Task: estimate the r2SCAN result for the Co-Ni-Pt compound Co2Ni2Pt [#12].
Answer: elastic constant C44 122 GPa, elastic constant C55 79.3 GPa, elastic constant C66 140 GPa, elastic constant C15 32.8 GPa, elastic constant C25 -26.8 GPa and elastic constant C35 -36.4 GPa

Q: What does r2SCAN give for the molybdenum chromium boride Mo3Cr3B4 [#38]?
A: The elastic constant C44 is 198 GPa, the elastic constant C55 is 219 GPa and the elastic constant C66 is 226 GPa.

Task: estimate the r2SCAN+rVV10 result for the barium indium selenide BaIn2Se4 [#97].
Answer: elastic constant C11 48.6 GPa, elastic constant C12 16.5 GPa, elastic constant C13 17.1 GPa, elastic constant C33 82.6 GPa, elastic constant C44 17.3 GPa and elastic constant C66 14.5 GPa

Q: What does r2SCAN give for LiMo2O9As [#59]?
A: The elastic constant C44 is 24.1 GPa, the elastic constant C55 is 8.6 GPa and the elastic constant C66 is 18.2 GPa.

Q: What does r2SCAN give for the manganese nickel antimonide Mn2Ni9Sb [#123]?
A: The elastic constant C11 is 267 GPa, the elastic constant C12 is 145 GPa, the elastic constant C13 is 145 GPa, the elastic constant C33 is 255 GPa, the elastic constant C44 is 120 GPa and the elastic constant C66 is 124 GPa.

Task: estimate the r2SCAN+rVV10 result for C12H11CuIN3S2 [#2].
Answer: elastic constant C45 1.5 GPa, elastic constant C46 -1.9 GPa and elastic constant C56 2.0 GPa

Task: estimate the r2SCAN+rVV10 result for Pt2Y6Te3Se [#12].
Answer: elastic constant C11 113 GPa, elastic constant C12 42.5 GPa, elastic constant C13 50.2 GPa, elastic constant C22 112 GPa, elastic constant C23 52.5 GPa and elastic constant C33 109 GPa

Q: What does r2SCAN give for defect chalcopyrite Ga2ZnSe4?
A: The elastic constant C11 is 66.0 GPa, the elastic constant C12 is 30.5 GPa, the elastic constant C13 is 34.3 GPa, the elastic constant C33 is 70.3 GPa, the elastic constant C44 is 38.4 GPa and the elastic constant C66 is 37.4 GPa.

Q: What does r2SCAN+rVV10 give for the magnesium aluminum telluride MgAl2Te4 [#82]?
A: The elastic constant C11 is 46.1 GPa, the elastic constant C12 is 19.9 GPa, the elastic constant C13 is 27.4 GPa, the elastic constant C33 is 46.5 GPa, the elastic constant C44 is 26.0 GPa and the elastic constant C66 is 21.0 GPa.

Q: What does r2SCAN give for YMgPt2P2 [P63/mmc]?
A: The elastic constant C11 is 249 GPa, the elastic constant C12 is 166 GPa, the elastic constant C13 is 67.9 GPa, the elastic constant C33 is 128 GPa and the elastic constant C44 is 51.5 GPa.

Task: estimate the r2SCAN result for BiYO2S [#11].
Answer: elastic constant C11 130 GPa, elastic constant C12 59.7 GPa, elastic constant C13 53.8 GPa, elastic constant C22 158 GPa, elastic constant C23 72.8 GPa and elastic constant C33 150 GPa

Q: What does r2SCAN+rVV10 give for the cesium potassium protactinium sulfide Cs2KPaS4 [#10]?
A: The elastic constant C11 is 46.6 GPa, the elastic constant C12 is 15.7 GPa, the elastic constant C13 is 18.4 GPa, the elastic constant C22 is 69.1 GPa, the elastic constant C23 is 22.6 GPa and the elastic constant C33 is 66.1 GPa.

Q: What does r2SCAN+U give for La2MnAlO6 [P4/mmm]?
A: The elastic constant C11 is 336 GPa, the elastic constant C12 is 119 GPa, the elastic constant C13 is 147 GPa, the elastic constant C33 is 295 GPa, the elastic constant C44 is 121 GPa and the elastic constant C66 is 128 GPa.

Task: estimate the r2SCAN result for BaSbF7 [#2].
Answer: elastic constant C11 74.2 GPa, elastic constant C12 19.3 GPa, elastic constant C13 12.2 GPa, elastic constant C22 60.8 GPa, elastic constant C23 20.4 GPa and elastic constant C33 44.5 GPa

Q: What does r2SCAN give for the Nb-Mo-Cr compound NbMo6Cr [#38]?
A: The elastic constant C11 is 385 GPa, the elastic constant C12 is 205 GPa, the elastic constant C13 is 139 GPa, the elastic constant C22 is 391 GPa, the elastic constant C23 is 136 GPa and the elastic constant C33 is 454 GPa.

Q: What does r2SCAN give for the tantalum tungsten boride TaW3B4 [#25]?
A: The elastic constant C44 is 247 GPa, the elastic constant C55 is 215 GPa and the elastic constant C66 is 271 GPa.

Q: What does r2SCAN give for the La-Ni-Zn-Al compound LaNi3ZnAl [#10]?
A: The elastic constant C11 is 183 GPa, the elastic constant C12 is 102 GPa, the elastic constant C13 is 71.9 GPa, the elastic constant C22 is 192 GPa, the elastic constant C23 is 88.1 GPa and the elastic constant C33 is 174 GPa.

Task: estimate the r2SCAN result for L10 PtV.
Answer: elastic constant C11 482 GPa, elastic constant C12 28.9 GPa, elastic constant C13 143 GPa, elastic constant C33 413 GPa, elastic constant C44 161 GPa and elastic constant C66 65.4 GPa

Q: What does r2SCAN give for DyMn2 [Fd-3m]?
A: The elastic constant C11 is 113 GPa, the elastic constant C12 is 28.3 GPa and the elastic constant C44 is 47.3 GPa.

Q: What does r2SCAN give for the iron molybdenum sulfide FeMo3S4 [#2]?
A: The elastic constant C11 is 209 GPa, the elastic constant C12 is 44.4 GPa, the elastic constant C13 is 58.6 GPa, the elastic constant C22 is 199 GPa, the elastic constant C23 is 53.0 GPa and the elastic constant C33 is 220 GPa.

Q: What does r2SCAN+rVV10 give for PtGeTe4 [C2/m]?
A: The elastic constant C44 is 23.7 GPa, the elastic constant C55 is 15.1 GPa, the elastic constant C66 is 34.8 GPa, the elastic constant C15 is -5.4 GPa, the elastic constant C25 is -6.3 GPa and the elastic constant C35 is -13.3 GPa.

Task: estimate the r2SCAN+rVV10 result for HgAg2GeTe4 [#82].
Answer: elastic constant C11 58.1 GPa, elastic constant C12 40.1 GPa, elastic constant C13 41.3 GPa, elastic constant C33 55.4 GPa, elastic constant C44 19.0 GPa and elastic constant C66 19.4 GPa

Q: What does r2SCAN give for the Mg-Ni-Cu-Ga compound Mg2NiCuGa4 [#38]?
A: The elastic constant C44 is 39.7 GPa, the elastic constant C55 is 58.0 GPa and the elastic constant C66 is 58.6 GPa.

Task: estimate the r2SCAN+rVV10 result for C13H22N2O [P-1].
Answer: elastic constant C24 1.4 GPa, elastic constant C25 0.7 GPa, elastic constant C26 -1.4 GPa, elastic constant C34 1.5 GPa, elastic constant C35 -2.9 GPa and elastic constant C36 0.7 GPa